Simulation summary

1. monoclinic Sr2Rh3As2 (space group C2/m): r2SCAN permittivity at 633 nm (ε1) 1.1, permittivity at 633 nm (ε2) 15
2. cubic Sc2RhAl (space group Fm-3m): r2SCAN permittivity at 633 nm (ε1) 1.5, permittivity at 633 nm (ε2) 6.6
3. ZrIr2Zn (space group P4/mmm): r2SCAN permittivity at 633 nm (ε1) 10, permittivity at 633 nm (ε2) 29
4. cubic Ir7Si (space group Fm-3m): r2SCAN permittivity at 633 nm (ε1) -8.5, permittivity at 633 nm (ε2) 35
5. orthorhombic Sc2MgNb (space group Cmmm): r2SCAN permittivity at 633 nm (ε1) -4.0, permittivity at 633 nm (ε2) 19
6. hexagonal SrZrCu4Al2 (space group P-6m2): r2SCAN permittivity at 633 nm (ε1) 1.7, permittivity at 633 nm (ε2) 17
7. rhombohedral Sc4AgGa2Al (space group R-3m): r2SCAN permittivity at 633 nm (ε1) 0.64, permittivity at 633 nm (ε2) 23
8. monoclinic Ca2YHfBi4 (space group P2/m): r2SCAN+rVV10 permittivity at 633 nm (ε1) 1.4, permittivity at 633 nm (ε2) 10